Computed values

Calculations on SrTe2F10 (space group C2/c, monoclinic) with r²SCAN+rVV10 yield a ∂E_g/∂p of -63.5 meV/GPa, a computed change in band gap per unit volumetric strain of 2.37 eV, a computed direct-gap volume deformation potential a_V of 2.24 eV and a bulk modulus (K) of 37.3 GPa. With r2SCAN meta-GGA, we obtain for CdZnSeS (space group P3m1, trigonal) a ∂E_g/∂p of 50.9 meV/GPa, a computed change in band gap per unit volumetric strain of -3.15 eV, a computed direct-gap volume deformation potential a_V of -3.15 eV and a bulk modulus (K) of 61.9 GPa. Calculations on BaZr(BO3)2 (space group R-3) with r2SCAN meta-GGA yield a ∂E_g/∂p of 11.8 meV/GPa, a computed change in band gap per unit volumetric strain of -1.00 eV, a computed direct-gap volume deformation potential a_V of -1.00 eV and a bulk modulus (K) of 84.7 GPa. Calculations on Na5NiO2S (space group P4/mmm) with r2SCAN meta-GGA yield a ∂E_g/∂p of -7.9 meV/GPa, a computed change in band gap per unit volumetric strain of 0.32 eV, a computed direct-gap volume deformation potential a_V of 0.26 eV, a logarithmic volume derivative of the magnetic moment of 0.12 and a bulk modulus (K) of 40.5 GPa. Calculations on CsSr2Cl5 (space group Immm, orthorhombic) with r²SCAN+rVV10 yield a ∂E_g/∂p of -105 meV/GPa, a computed change in band gap per unit volumetric strain of 2.71 eV, a computed direct-gap volume deformation potential a_V of 2.60 eV and a bulk modulus (K) of 25.8 GPa. With r2SCAN meta-GGA, we obtain for CsPO3 (space group Pnma) a ∂E_g/∂p of 184 meV/GPa, a computed change in band gap per unit volumetric strain of -3.80 eV, a computed direct-gap volume deformation potential a_V of -4.04 eV and a bulk modulus (K) of 20.6 GPa. With r²SCAN+rVV10, we obtain for Gd2Te3 (space group Pnma, orthorhombic) a ∂E_g/∂p of -56.0 meV/GPa, a computed change in band gap per unit volumetric strain of 3.10 eV, a computed direct-gap volume deformation potential a_V of 3.10 eV, a logarithmic volume derivative of the magnetic moment of 0.01 and a bulk modulus (K) of 55.5 GPa. With r²SCAN+rVV10, we obtain for Ba2CaS3 (space group Immm, orthorhombic) a ∂E_g/∂p of -37.4 meV/GPa, a computed change in band gap per unit volumetric strain of 1.86 eV, a computed direct-gap volume deformation potential a_V of 2.86 eV and a bulk modulus (K) of 49.7 GPa. Calculations on BaAl(BO3)F2 (space group P6_3/m, hexagonal) with r2SCAN meta-GGA yield a ∂E_g/∂p of 111 meV/GPa, a computed change in band gap per unit volumetric strain of -8.28 eV, a computed direct-gap volume deformation potential a_V of -8.08 eV and a bulk modulus (K) of 74.6 GPa. With r²SCAN+rVV10, we obtain for RbAgThS3 (space group Cmcm, orthorhombic) a ∂E_g/∂p of -23.6 meV/GPa, a computed change in band gap per unit volumetric strain of 0.74 eV, a computed direct-gap volume deformation potential a_V of 0.48 eV and a bulk modulus (K) of 31.4 GPa. With r²SCAN+U, we obtain for Zn2Mn3O8 (space group P6_3mc, hexagonal) a ∂E_g/∂p of 6.9 meV/GPa, a computed change in band gap per unit volumetric strain of -1.12 eV, a computed direct-gap volume deformation potential a_V of -1.73 eV, a logarithmic volume derivative of the magnetic moment of 0.41 and a bulk modulus (K) of 163 GPa. Calculations on GaTeCl (space group Pnnm) with r²SCAN+rVV10 yield a ∂E_g/∂p of -40.3 meV/GPa, a computed change in band gap per unit volumetric strain of 0.81 eV and a bulk modulus (K) of 20.1 GPa. Calculations on melilite-type Na2LiBe2F7 with r2SCAN meta-GGA yield a ∂E_g/∂p of 106 meV/GPa, a computed change in band gap per unit volumetric strain of -4.51 eV, a computed direct-gap volume deformation potential a_V of -5.14 eV and a bulk modulus (K) of 42.4 GPa. With r2SCAN meta-GGA, we obtain for SrSiF (space group R-3m, rhombohedral) a ∂E_g/∂p of -38.6 meV/GPa, a computed change in band gap per unit volumetric strain of 2.49 eV, a computed direct-gap volume deformation potential a_V of -3.03 eV and a bulk modulus (K) of 64.6 GPa. Calculations on CaLa2MnO6 (space group R-3, rhombohedral) with r²SCAN+U yield a ∂E_g/∂p of 38.4 meV/GPa, a computed change in band gap per unit volumetric strain of -5.30 eV, a computed direct-gap volume deformation potential a_V of -4.85 eV, a logarithmic volume derivative of the magnetic moment of 0.40 and a bulk modulus (K) of 138 GPa. With r²SCAN+rVV10, we obtain for Ag2GeTe3 (space group Cmc2_1, orthorhombic) a ∂E_g/∂p of 41.3 meV/GPa, a computed change in band gap per unit volumetric strain of -1.90 eV, a computed direct-gap volume deformation potential a_V of -1.93 eV and a bulk modulus (K) of 46.1 GPa. Calculations on SrYAgTe3 (space group P2_1/m, monoclinic) with r²SCAN+rVV10 yield a ∂E_g/∂p of -56.1 meV/GPa, a computed change in band gap per unit volumetric strain of 2.17 eV, a computed direct-gap volume deformation potential a_V of 1.31 eV and a bulk modulus (K) of 38.7 GPa. Calculations on NiBr2 (space group R-3m, rhombohedral) with r²SCAN+U+rVV10 yield a ∂E_g/∂p of -29.2 meV/GPa, a computed change in band gap per unit volumetric strain of 0.68 eV, a computed direct-gap volume deformation potential a_V of 0.11 eV, a logarithmic volume derivative of the magnetic moment of 0.05 and a bulk modulus (K) of 23.2 GPa. As measured, it has a bulk modulus of 26.8 GPa. With r²SCAN+U, we obtain for NH4VBP2O8(OH) (space group P2_1/c, monoclinic) a ∂E_g/∂p of 5.6 meV/GPa, a computed change in band gap per unit volumetric strain of -0.21 eV, a computed direct-gap volume deformation potential a_V of -0.22 eV, a logarithmic volume derivative of the magnetic moment of -0.02 and a bulk modulus (K) of 37.0 GPa. Calculations on Ca2Pt3O8 (space group R-3m) with r2SCAN meta-GGA yield a ∂E_g/∂p of -0.1 meV/GPa, a computed change in band gap per unit volumetric strain of 0.01 eV, a computed direct-gap volume deformation potential a_V of -0.41 eV and a bulk modulus (K) of 130 GPa. Calculations on Ca2P2O7 (space group C2/m) with r2SCAN meta-GGA yield a ∂E_g/∂p of 45.9 meV/GPa, a computed change in band gap per unit volumetric strain of -4.52 eV, a computed direct-gap volume deformation potential a_V of -4.72 eV and a bulk modulus (K) of 98.5 GPa. Calculations on C8H11NO7 (space group P-1, triclinic) with r²SCAN+rVV10 yield a ∂E_g/∂p of -52.2 meV/GPa, a computed change in band gap per unit volumetric strain of 1.02 eV, a computed direct-gap volume deformation potential a_V of 1.02 eV and a bulk modulus (K) of 19.6 GPa. With r²SCAN+rVV10, we obtain for C26H48Cl2P2Pd (space group P1) a ∂E_g/∂p of 36.9 meV/GPa, a computed change in band gap per unit volumetric strain of -0.45 eV, a computed direct-gap volume deformation potential a_V of -0.71 eV and a bulk modulus (K) of 12.3 GPa. With r²SCAN+rVV10, we obtain for Na2Zn2(C2O4)3·2H2O (space group P2_1/c, monoclinic) a ∂E_g/∂p of -44.9 meV/GPa, a computed change in band gap per unit volumetric strain of 1.26 eV, a computed direct-gap volume deformation potential a_V of 1.23 eV and a bulk modulus (K) of 28.0 GPa. Calculations on MgMn3F8 (space group Pm-3m, cubic) with r²SCAN+U yield a ∂E_g/∂p of 8.9 meV/GPa, a computed change in band gap per unit volumetric strain of -1.04 eV, a computed direct-gap volume deformation potential a_V of -1.05 eV, a logarithmic volume derivative of the magnetic moment of 0.04 and a bulk modulus (K) of 116 GPa. Calculations on NaLaP4O12 (space group P2_1/c, monoclinic) with r2SCAN meta-GGA yield a ∂E_g/∂p of 127 meV/GPa, a computed change in band gap per unit volumetric strain of -5.88 eV, a computed direct-gap volume deformation potential a_V of -5.86 eV and a bulk modulus (K) of 46.2 GPa. With r2SCAN meta-GGA, we obtain for Sb2O2(Se2O5)(SeO3)2 (space group Pc) a ∂E_g/∂p of 73.6 meV/GPa, a computed change in band gap per unit volumetric strain of -3.13 eV, a computed direct-gap volume deformation potential a_V of -3.13 eV and a bulk modulus (K) of 42.5 GPa. Calculations on marcasite LiO2 (space group Pnnm) with r2SCAN meta-GGA yield a ∂E_g/∂p of -27.4 meV/GPa, a computed change in band gap per unit volumetric strain of 1.36 eV, a computed direct-gap volume deformation potential a_V of 0.85 eV, a logarithmic volume derivative of the magnetic moment of 0.92 and a bulk modulus (K) of 49.6 GPa. With r²SCAN+U, we obtain for Sr3CoRuO6 (space group C2/c, monoclinic) a ∂E_g/∂p of -14.4 meV/GPa, a computed change in band gap per unit volumetric strain of 1.63 eV, a computed direct-gap volume deformation potential a_V of 1.81 eV, a logarithmic volume derivative of the magnetic moment of 0.03 and a bulk modulus (K) of 113 GPa. Calculations on Ti3Ni4Bi4 (space group I-42m, tetragonal) with r2SCAN meta-GGA yield a ∂E_g/∂p of 1.9 meV/GPa, a computed change in band gap per unit volumetric strain of -0.21 eV, a computed direct-gap volume deformation potential a_V of -1.14 eV and a bulk modulus (K) of 109 GPa. With r2SCAN meta-GGA, we obtain for ScInF6 (space group R-3, rhombohedral) a ∂E_g/∂p of 49.3 meV/GPa, a computed change in band gap per unit volumetric strain of -0.43 eV, a computed direct-gap volume deformation potential a_V of -0.43 eV and a bulk modulus (K) of 8.6 GPa. With r²SCAN+rVV10, we obtain for C2H12GaN2O11P3 (space group Cc, monoclinic) a ∂E_g/∂p of 125 meV/GPa, a computed change in band gap per unit volumetric strain of -5.26 eV, a computed direct-gap volume deformation potential a_V of -5.35 eV and a bulk modulus (K) of 42.0 GPa.